First-principles data

* HgGa2Si6Se2 (space group R-3m): HSE06 with spin-orbit coupling where it matters, at 300 K conduction-band DOS effective mass from HSE06 2.28 m₀
* SiTeSe (space group #14): optB86b-vdW formation energy -0.2 eV/atom
* Sr₂Ca₂Dy₂NiAl₂O₁₁ (space group #12): r²SCAN crystal density 5.83 g/cm3, energy above the convex hull of competing phases 132 meV per atom
* CsRbMgCd₂Te₄ (space group #19): r²SCAN+rVV10 formation energy -0.9 eV/atom
* Sn₄Bi (space group #166): r²SCAN magnetic moment per atom 0.0 μB per atom
* MnTiN₂ (space group #13): r²SCAN formation energy -1.2 eV/atom
* Cs4AgCl3 (space group Pm-3m): r²SCAN formation energy -1.6 eV/atom
* AgInMo₂O₈ (space group #13): HSE calculated smallest direct gap 3.42 eV, crystal density 5.94 g/cm3
* Lu₂Sc₃O₇ (space group #12): r²SCAN shear modulus of elasticity 106 GPa, Young modulus 268 GPa
* CsNi₂CoO₆(001) (space group #63), nonmagnetic calculation: r²SCAN+U (remark: may be polar) surface energy 1.0 J/m^2
* MgS₂ (space group #205): r²SCAN average volume per atom 19 Å^3/atom
* Mg₂Ti₆Zn (space group #69): r²SCAN+rVV10 crystal density 4.19 g/cm3, cohesive energy 3.88 eV/atom, total density of states (TDOS) at EF 0.547 per eV per atom